DFT results

r²SCAN+U predicts that cubic perovskite MoNaO3 has a net magnetic moment of 0.0 μB/atom.